{"formula": "manganese cobalt indium nitride Mn2CoInN", "sg": "P4/mmm, no. 123", "case": "+2% (001) biaxial strain", "xc": "GGA-PBEsol", "volume [Å³ per atom]": 11.5}
{"formula": "In2TeSe", "sg": "Fmmm", "case": "-0.75% biaxial strain in the (010) plane", "xc": "MACE-MPA-0 (machine-learned potential)", "volume [Å³ per atom]": 31.7}